VFe4Al3 (P4/mmm, No. 123), platinum-for-iron substitution (Pt_Fe) (14-fold site), 1-in-16 replacement
functional: SCAN+rVV10
remark: doubtful
N(E) within ~0.4 eV of EF: 0.515 states/eV per atom
spin polarization P close to the Fermi level: -12.55 %
cell spin magnetic moment: 3.674 μB
highest spin magnetic moment among all atomic sites: 1.635 μB

Ni7PdPt8 (I4/mmm, No. 139), intermediate pair
functional: r2SCAN
N(E) within ~0.4 eV of EF: 1.049 states/eV per atom
spin polarization P close to the Fermi level: -53.60 %
cell spin magnetic moment: 19.56 μB
highest spin magnetic moment among all atomic sites: 1.000 μB
energy of the pair relative to the two isolated defects: 0.007 eV

LiNi2Si (Fm-3m, No. 225), germanium-for-silicon substitution (GeSi), 1-in-8 replacement
functional: r²SCAN+SOC
N(E) within ~0.4 eV of EF: 0.543 states/eV per atom

Ca5Zn3 (Fmmm), Ag substituting for Zn (site 2 of 3), 1 in 12
functional: HSEsol+SOC
N(E) within ~0.4 eV of EF: 0.665 states/eV per atom

SrNiSi2 (R-3m, No. 166), antimony-for-silicon substitution (SbSi), 1-in-16 replacement
functional: vdW-DF2
N(E) within ~0.4 eV of EF: 0.340 states/eV per atom

Hf3Zr4N7 (C2/m), neutral H interstitial, 42-atom cell
functional: MGGAC
N(E) within ~0.4 eV of EF: 0.302 states/eV per atom

IrNi2CuAl4 (Pmm2, No. 25), gold-for-nickel substitution (AuNi) (site 2 of 4), 25% Au doping
functional: optB88-vdW
N(E) within ~0.4 eV of EF: 0.294 states/eV per atom

Ba4AgZn (P4/mmm, No. 123), magnesium-for-zinc substitution (MgZn), 1-in-4 replacement
functional: PBEsol
N(E) within ~0.4 eV of EF: 1.039 states/eV per atom

orthorhombic WP2, silver-for-tungsten substitution (AgW), 8.33% Ag doping
functional: HSE12s
remark: doubtful: the average over energy may be far from the value at the Fermi level itself, and can even change the other way
N(E) within ~0.4 eV of EF: 0.139 states/eV per atom

La3YPt8 (Cm), Ni substituting for Pt (site 1 of 4), 1 in 24
functional: r²SCAN+rVV10
N(E) within ~0.4 eV of EF: 0.474 states/eV per atom

Hf9In2Al (P4/mmm, No. 123)
functional: r²SCAN+SOC
N(E) within ~0.4 eV of EF: 0.809 states/eV per atom

Fe3Al (Fm-3m, No. 225), niobium-for-iron substitution (NbFe) (next to 4 Al and 4 Fe), 1-in-24 replacement
functional: HSE06
N(E) within ~0.4 eV of EF: 0.287 states/eV per atom
spin polarization P close to the Fermi level: -35.46 %
cell spin magnetic moment: 58.76 μB
highest spin magnetic moment among all atomic sites: 2.924 μB

Pd8Cd3Ga (P1, No. 1)
functional: r2SCAN
N(E) within ~0.4 eV of EF: 0.344 states/eV per atom
enthalpy of mixing ΔH_mix from the C2/m end members Pd2Cd and Pd2Ga: 1.726 meV/atom

Mg14InBi (P-6m2, No. 187), silver-for-magnesium substitution (AgMg) (next to 1 Bi, 1 In and 10 Mg), 1-in-42 replacement
functional: AM05
remark: doubtful
N(E) within ~0.4 eV of EF: 0.419 states/eV per atom

ZrPt6Ag (P4/mmm, No. 123), zinc-for-platinum substitution (ZnPt) (next to 4 Ag and 8 Pt), 4.17% Zn doping
functional: r²SCAN+SOC
N(E) within ~0.4 eV of EF: 0.685 states/eV per atom

A15 Ta3Sn, lutetium-for-tin substitution (LuSn), 1-in-8 replacement
functional: LDA
N(E) within ~0.4 eV of EF: 0.957 states/eV per atom